DFT results

Calculations on W3NbLiS8 (P6_3/mmc, No. 194) (face: (0 0 1)) with r2SCAN meta-GGA yield an average surface energy of the equilibrium crystal shape of 0.42 J/m^2, a Wulff shape flatness of 6.28, an elongation of the Wulff shape of 1, a sphericity of the Wulff shape of 0.56 and an E_form (5 nm NP) of -0.983 eV per atom. With DFT (PBEsol), we obtain for PbHg2Ti10B16 (P3m1, No. 156) an average surface energy of the equilibrium crystal shape of 1.34 J/m^2, a percentage area of the main crystallographic form in the equilibrium habit of 71 %, a Wulff shape flatness of 5.08 and an elongation of the Wulff shape of 1.